{"formula": "LiLaPaN3", "sg": "Cmcm, No. 63", "xc": "r2SCAN", "electron effective mass along [100] [m₀]": 0.78, "electron effective mass along b [m₀]": 0.86, "me* along c [m₀]": 1.2}
{"formula": "RaGaH5", "sg": "P21", "xc": "r2SCAN", "formation energy relative to the convex hull [meV atom⁻¹]": 0.0, "E_coh per atom [eV per atom]": 2.59, "density [g/cm^3]": 4.78, "E_form (SOC) [eV per atom]": -0.307}